DFT results

| compound | space group | case | theory | remark | result |
|---|---|---|---|---|---|
| tetragonal ordered Zr₀.₈Ti₀.₂In | #123 | (110) face, 4.4 Å film | r²SCAN | - | N(E) within ~0.2 eV of E_F 2.080 states/eV per atom |
| NbMnAs | P-62m | (10-10) surface, 16.7 Å film | r²SCAN | not the ground state; doubtful | work function Φ 4.1 eV |
| LaAu6 | C2/c | (001) surface, 8.9 Å film | r²SCAN | - | mean nearest-neighbour distance 2.797 Å; slab thickness d between the centres of the outermost atoms 7.218 Å; shortest interatomic distance 2.668 Å |
| monoclinic HfCr₃ | #12 | Sc incorporated on the Hf sublattice (16-fold site), 1 in 9 | PET-OMat-S (machine-learned potential) | - | substitutional energy 0.7 eV |
| tetragonal FeCuO | #129 | 2D sheet, 2 layers | HSE06 | not the ground state | net spin moment 1.4 μB per atom |
| cubic NbGe | #198 | (001) face, 7.6 Å film | PET-OMAD-S (machine-learned potential) | - | surface formation energy 1.9 J m⁻² |
| Fe3NiGa12 | Amm2 | - | PBEsol | - | formation energy per atom -0.3 eV atom⁻¹ |
| orthorhombic ordered Ba₀.₅Sr₀.₅Ge | #26 | (010) face, 6.3 Å film | PET-MAD-S 1.6 (machine-learned potential) | - | surface formation energy 0.7 J m⁻² |
| Cd2CuP2O8 | P-1 | (001) surface, 6.5 Å film | r2SCAN+D3(BJ)-ATM | - | ionisation energy 6.8 eV |
| orthorhombic TiTaAl₄ | #63 | neutral interstitial H atom, 36-atom cell | MS-PBEl | - | N(E) within ~0.4 eV of E_F 0.432 states/eV per atom |
| tetragonal ZrAu₂ | #139 | (100) face, 3.5 Å film | r2SCAN+SOC | - | N(E) within ~0.2 eV of E_F 0.828 states/eV per atom |
| monoclinic Sr₄NbSb₃O₁₄ | #8 | - | SevenNet-l3i5 (machine-learned potential) | doubtful: the cell and its end members may not have kept one structure | excess enthalpy over a mechanical mixture of Cmc21 Sr₂Nb₂O₇ and Cmc21 Sr₂Sb₂O₇ -4.839 meV atom⁻¹ |
| rhombohedral AgP₂BiSe₆ | #148 | 2D sheet, 2 layers | LDA | - | electron effective mass 0.18 m_0 |
| MgZrNi₂ | - | slab model of the (010) surface, about 10 Å thick (on the ordered crystal's own axes) | HSE12s | - | N(E) within ~0.2 eV of E_F 0.547 states/eV per atom |
| monoclinic Pd₄Cu₃In₂ | #12 | - | PBEsol | - | min. optical phonon freq. at Γ (imag. as negative) 62.65 cm^-1 |
| monoclinic SrCaGe₂N₂ | #11 | - | PET-OMat-S (machine-learned potential) | - | formation energy per atom -0.7 eV atom⁻¹ |
| BiInS3 | Pnma | (001) surface, 13.0 Å film | r²SCAN | - | surface formation energy 0.1 J m⁻² |
| In3Ga2Sn2 | C2/m | (100) surface, 15.3 Å film | HSE06 | - | calculated electronic band gap 0.0 eV |
| YRu6As4 | P-6m2 | Ge substituting for As (9-fold site), 1 in 12 | PET-MAD-S 1.6 (machine-learned potential) | - | substitutional energy 0.3 eV |
| tetragonal Y₅Au₄Al | #123 | (110) face, 10.1 Å film | r²SCAN | - | calculated electronic band gap 0.0 eV |
| tetragonal InAu₇Ge₂ | #139 | (100) face, 4.3 Å film | PBEsol | doubtful: the cells may differ in a second way, such as a distortion that only some of them made, so their differences needn't come from the stated change | surface formation energy 0.7 J m⁻² |
| orthorhombic Mg₃PtPd | #63 | (110) face, 8.8 Å film | PBEsol | - | N(E) within ~0.2 eV of E_F 0.336 states/eV per atom |
| Hf6P3SeS5 | Cm | - | r2SCAN+D3(BJ) | - | formation energy per atom -1.7 eV atom⁻¹ |
| tetragonal ScPSe | #129 | As incorporated on the P sublattice, 6.25% As | HISS | - | calculated occupied-unoccupied gap 0.030 eV |
| D019 Ti₃Sn | - | - | HSE12s | - | N(E) within ~0.4 eV of E_F 0.835 states/eV per atom |
| orthorhombic ordered Ge₀.₇₅Si₀.₂₅ | #25 | (010) face, 19.5 Å film, hydrogen-capped | mBEEF | - | ionisation energy 4.7 eV |
| CaHfS3 | Pnma | (100) surface, 13.9 Å film | PBEsol | - | surface formation energy 0.7 J m⁻² |
| tetragonal Ta₂Sn | #139 | (110) face, 10.0 Å film | HSE06 | - | calculated electronic band gap 0.0 eV |
| tetragonal TiPd₄ | #87 | (001) face, 3.8 Å film | r²SCAN | - | work function Φ 4.6 eV |
| cubic MgHf₃N₄ | #221 | neutral N-site vacancy (next to 4 Hf and 2 Mg), 32-atom cell, from the pure elements | HSE06 | doubtful: it includes the strain energy of another functional's geometry | formation enthalpy 4.1 eV |
| tetragonal La₃YIn₄ | #123 | - | OFR2 | - | N(E) within ~0.4 eV of E_F 0.690 states/eV per atom |
| trigonal Mg₃Cd₃S₂Se₄ | #156 | As incorporated on the S sublattice (next to 4 Mg), 1 in 8 | LAK | - | net spin magnetization integrated over the cell 1 Bohr magnetons; maximum site-projected spin moment 0.321 Bohr magnetons |